Ag2 Cu7 Ni1 Pt2 (space group Pmm2), -1% (001) biaxial strain / r2SCAN / density of states within about 0.4 eV of the Fermi level 0.426 states/eV per atom
Hf1 N2 V1 (space group P3m1) / PBE / density of states within about 0.4 eV of the Fermi level 0.572 states/eV per atom
Hf4 N6 Nb1 Zr1 (space group P3m1), +3% (0001) biaxial strain, out-of-plane dimension fixed / r2SCAN / density of states within about 0.4 eV of the Fermi level 0.325 states/eV per atom / energy relative to the unstrained cell 38.38 meV/atom / mean in-plane stress, positive in tension 17.05 GPa
Fe2 Mn1 Ni5 Pt4 (space group Pmmm) / LDA / density of states within about 0.4 eV of the Fermi level 0.961 states/eV per atom / spin polarisation near the Fermi level -24.48 % / largest spin moment on one atom 3.201 μB
C6 Nb1 Ta5 (space group C2/m), +0.8% [100] uniaxial strain / PBEsol / density of states within about 0.4 eV of the Fermi level 0.315 states/eV per atom / energy relative to the unstrained cell 0.960 meV/atom / uniaxial stress, positive in tension 3.807 GPa
Mo3 Nb1 S7 Se1 (space group P3m1), at 2 GPa / GFN1-xTB (tight binding) / density of states within about 0.4 eV of the Fermi level 0.286 states/eV per atom
Mo3 Na1 O9 (space group P6/mmm) / PBE / density of states within about 0.4 eV of the Fermi level 0.155 states/eV per atom
ordered Si<sub>0.5</sub>Sn<sub>0.5</sub> (space group P3m1) / r2SCAN / density of states within about 0.4 eV of the Fermi level 0.084 states/eV per atom
Hf8C5 (space group R-3m) / LDA / density of states within about 0.4 eV of the Fermi level 0.422 states/eV per atom
ordered Ta<sub>0.5</sub>Nb<sub>0.5</sub>N (space group P321), +0.75% [1-100] uniaxial strain / PBE / density of states within about 0.4 eV of the Fermi level 0.119 states/eV per atom
Mg2CdAsP (space group Pmm2), -1.2% uniaxial strain along [010] / PBEsol (remark: doubtful: the average over energy may be far from the value at the Fermi level itself, and can even change the other way) / density of states within about 0.4 eV of the Fermi level 0.138 states/eV per atom
Ge1 Pt2 Si1 Ti2 (space group Pmn2<sub>1</sub>) / LDA (remark: doubtful: the average over energy may be far from the value at the Fermi level itself, and can even change the other way) / density of states within about 0.4 eV of the Fermi level 0.491 states/eV per atom